diamond cubic Si (space group No. 227), In-Au pair (In_Si–Au_Si) / r2SCAN (remark: at or just beyond a band edge in HSE06) / transition level above valence band (+2/+1) -0.18 eV
Na3ScF6 (space group P21/c), S on F's site, site 4e at 0.25 0.71 0.42 / r2SCAN with HSE06 band edges (remark: further charges may be stable) / unpaired electrons (charge +3) 0.00 / unpaired electrons (charge +1) 0.00 / unpaired electrons (charge 0) 1 / unpaired electrons (charge -1) 0.00
sapphire (Al₂O₃), Cu-C pair (Cuᵢ–C_O) / PBE0 (remark: a level of C_O–Cu_i may be missing) / metastable transition level above valence band (+2/+1) 2.78 eV
Sc₂VO₈As (space group No. 119), neutral vanadium monovacancy, V-rich regime / r2SCAN / formation energy 12.8 eV
K₃CO₃F (space group No. 167), (101̄4) surface plane, outermost layer K, subsurface O, from the bulk band edges / HSE06 / electron affinity -1.5 eV
zinc-blende AlAs (space group No. 216), O-O pair (O_As–O_As) / HSE06 (remark: the host may rearrange around O_As–O_As(0)) / metastable transition level above valence band (+1/0) 0.49 eV / metastable transition level below conduction band (+1/0) 1.60 eV
CaPdIn intermetallic (space group No. 62), dilute Si dopant / r2SCAN (remark: it replaces In; with a chemical potential of -0.78 eV for the replaced atom) / heat of solution from its element -0.54 eV
L12 Pt₃Ni (space group No. 221), (110) surface plane, outermost layer NiPt, subsurface 2 Pt and, on the other side, outermost layer 2 Pt, subsurface NiPt / r2SCAN / mean surface energy 2.10 J/m² / mean tensile surface stress averaged over directions 1.9 N/m